Calculated properties

Within DFT-HSE06, orthorhombic ordered VZn1.5Hg0.5Ga (Fmmm) is found to have a volume of 14.9 Å³/atom. CaTlSCl (R3m) was studied in rev-vdW-DF2, where its volume equals 27.7 Å³/atom. tetragonal LaNiCuSi2 (I-4m2) was studied in DFT-r2SCAN, where its volume equals 16.6 Å³/atom. Within HSEsol, triclinic Cu3NiV4O14 (P1) is found to have a volume of 13.0 Å³/atom.